Calculated properties

formula; case; method; energy relative to the unstrained structure [meV atom⁻¹]; stress in shear [GPa]
HP3-SiS2; strained +2.25% in shear between [110] and [001]; LDA; 1.373; 0.956